Computed values

wurtzite BeTe (P63mc), (21-30) surface | r2SCAN | surface energy: 0.41 J/m2
Cu2MgO4 (I4_1/a) | r²SCAN+U | bulk modulus: 145 GPa